First-principles data

[optB88-vdW] C7H3F2N in P21/m, at 1.5 GPa: average electron effective mass = 2.29 mₑ
[DFT (PBEsol)] Li2O in Pnma: average electron effective mass = 0.79 mₑ
[r2SCAN meta-GGA] ordered Si1.5Ge0.5C in C222: calculated E_g = 0.00 eV
[CHGNet 0.3.0 (machine-learned potential)] VMgF6 in P4/mmm, P4/mmm order with 67% unlike pairs: energy per atom referenced to the Fm-3m atomic arrangement = 33.96 meV atom⁻¹
[MS-PBEl] Cu2RuAl2 in I4/mmm (remark: doubtful: it includes the strain energy of another functional's geometry): enthalpy of formation = -0.50 eV/atom
[DFT (PBEsol)] SnCu2Te3 in Cc, Cc order: average DOS within approximately ±0.4 eV of the Fermi level = 0.252 states/eV per atom, energy per atom referenced to the Imm2 atomic arrangement = 0.964 meV atom⁻¹
[PET-OMat-S (machine-learned potential)] CuAg9 in C2/m: enthalpy of formation = 0.03 eV/atom
[optPBE-vdW] Cu2Ca2BaSi2 in R-3m: average DOS within approximately ±0.2 eV of the Fermi level = 0.633 states/eV per atom
[rigid-ion Morse (force field)] ZrAl2BaO6 in P21/c: shear modulus (VRH average) = 71.35 GPa, Hill-averaged Young's modulus = 183.8 GPa, ν_H = 0.288, polycrystalline longitudinal elastic wave velocity v_l = 7.117 km/s, transverse acoustic velocity v_T in polycrystalline form = 3.882 km/s, Debye temperature Θ_D from the average sound velocity = 544.4 K
[DFT (PBEsol)] orthorhombic zinc germanium nitride, +0.75% uniaxial strain along [100]: average electron effective mass = 0.18 mₑ
[SevenNet-l3i5 (machine-learned potential)] GeRhF6 in R-3: shear modulus (VRH average) = 31.05 GPa, Hill-averaged Young's modulus = 77.67 GPa, elastic stiffness coefficient c11 = 85.08 GPa, elastic stiffness coefficient c12 = 15.54 GPa, elastic stiffness coefficient c13 = 45.84 GPa, elastic stiffness coefficient c33 = 100.9 GPa
[DFT (PBEsol)] Ag5Cr in Cmmm, spins up-up-down: net magnetic moment μ = 0.25 μB/atom